| Formula | Symmetry | Method | Transparency bandwidth above the lowest plasmon energy [eV] | Hyperbolic bandwidth [eV] | Chroma C* | CIELAB lightness | a* | CIELAB yellow-blue coordinate b* |
|---|---|---|---|---|---|---|---|---|
| La₄GeTe₃ | #65 | r²SCAN+rVV10 | 0.00 | 0.00 | 1 | 59.1 | -1 | 1 |
| Sr₄Ag₃Zn | #25 | r2SCAN | 0.00 | 0.00 | 5 | 84 | -1 | 5 |